DFT results

We ran r²SCAN on ZrSe [P63/mmc] and found that its bulk modulus is 124 GPa.
When neutral H in an interstitial position in O3-TiNaS2 (supercell of 28 atoms) is calculated with PBEsol+DMFT, the largest lasting moment of a d shell in the paramagnet is 0.399 μB and the largest instantaneous moment of a d shell is 1.537 μB.
When a (001)-oriented Ga6Co5Mn surface [Immm] (film 12.0 angstroms in thickness) is calculated with r²SCAN+rVV10, the density of states within about 0.2 eV of the Fermi level is 0.390 states/eV per atom, the spin polarisation near the Fermi level is 0.56 % and the largest spin moment on one atom is 3.515 μB.
When LaMg4Sr3 [P4/mmm] is calculated with r²SCAN, the lattice constant a is 4.130 Å and the lattice constant c is 16.58 Å.
When a (010)-oriented Zr2Sc2O7 surface [C2/m] (film 13.3 angstroms in thickness) is calculated with optB88-vdW, the surface energy is 1.24 J/m2.
We ran r²SCAN on Ag substituting for Pt (site 2 of 3) in Ca2Pt4ZnSi3 [P-4m2] (1 in 16) and found that its lattice constant a is 4.218 Å, its lattice constant c is 9.961 Å, its mean distance from the doped site to its 4 nearest neighbours is 2.561 Å and its change in volume per atom is 0.658 %.
We ran PBEsol on a (100)-oriented PtRhW surface [I4mm] (film 11.0 angstroms in thickness) and found that its surface energy is 3.03 J/m2.
We ran r²SCAN+SOC on a (100)-oriented Zn4Pd4Ba3 surface [I-43m] (film 7.9 angstroms in thickness) and found that its work function is 3.70 eV.
When a 2D sheet of SnTiSe4 [P2/c] (number of layers: 2) is calculated with r²SCAN+D3(BJ), the ionization energy is 6.07 eV.
We ran HSE06 on Cr3KCs2Te6 [C2/m] and found that its net magnetic moment is 0.75 μB/atom.
When Ga2PtNiMo12 [Fm-3] is calculated with BEEF-vdW, the density of states within about 0.4 eV of the Fermi level is 0.775 states/eV per atom and the energy of mixing from Mo6PtGa and Mo6NiGa in the Pm-3 structure is -0.959 meV/atom.
When Zn4Au8Fe3Mn [Pm-3m] is calculated with PBEsol, the density is 14.21 g/cm³, the mean distance to the nearest neighbour is 2.685 Å, the lattice constant a is 6.220 Å, the mean distance from Mn to its 8 nearest neighbours is 2.711 Å and the mean distance from Fe to its 8 nearest neighbours is 2.688 Å.